Compound  Space group  System  Method  Remark  Result  observed
BaSr$_{5}$O$_{6}$  P$\bar{6}$2m  -  r2SCAN meta-GGA  -  electron effective mass 0.74 m_e  -
Sc2NS  R-3m  -  SevenNet-l3i5 (machine-learned potential)  without LO-TO splitting  highest zone-center phonon 520 cm-1  -
BaMg$_{2}$O$_{3}$  Immm  -1.5% biaxial strain in the (010) plane  mTASK  -  calculated band gap 5.02 eV  -
cesium magnesium iodide  P6$_{3}$/mmc  -  SevenNet-l3i5 (machine-learned potential)  -  volume 44.1 Å³/atom  -
zirconium digermanide  Fddd  -  DFT-LDA  -  formation energy -0.62 eV/atom  -
Si$_{4}$C$_{3}$Ge  Pmm2  +1% biaxial strain in the (001) plane  GGA-PBEsol  doubtful  energy relative to the unstrained cell 2.242 meV/atom  -
Ti$_{3}$Ta$_{2}$Zn  Cmmm  -  r2SCAN meta-GGA  doubtful: the cells may differ in a second way, such as a distortion that only some of them made, so their differences needn't come from the stated change  formation energy 0.01 eV/atom  -
KTlPbI4  Cm  -  r2SCAN meta-GGA  -  formation energy -1.15 eV/atom  -
CoPt2NiSi2  R3m  +0.75% biaxial strain in the (0001) plane  SevenNet-0 (machine-learned potential)  doubtful: it relaxed to a cell whose proportions differ from the given one's by over 8%  energy relative to the unstrained cell 0.963 meV/atom; mean in-plane stress, positive in tension 1.432 GPa  -
Ta7W  Cmmm  -  HSE06 hybrid DFT  -  calculated band gap 0.00 eV  -
Cd$_{2}$ThS$_{4}$  Cmmm  on the lattice of Ca2ThS4  r2SCAN meta-GGA  doubtful  mean electronic relative permittivity 6.715; long-wavelength refractive index (mean over directions) 2.591  -
corundum-type indium oxide  R$\bar{3}$c  -  DFT-LDA  doubtful: it includes the strain energy of another functional's geometry  formation energy -1.88 eV/atom  formation enthalpy -925.92 kJ/mol (α, 298 K)
ZnCd$_{4}$SSe$_{4}$  Imm2  -  mBJ  -  calculated smallest direct gap 2.047 eV  -
Sr2AlGeP  P21/m  -  r2SCAN meta-GGA  without LO-TO splitting  highest zone-center phonon 352 cm-1  -
SnPbGe2  Pmc21  -  GGA-PBEsol  -  volume 30.0 Å³/atom  -
Ta3PtB4  Pmmm  -  r2SCAN meta-GGA  -  volume 11.0 Å³/atom  -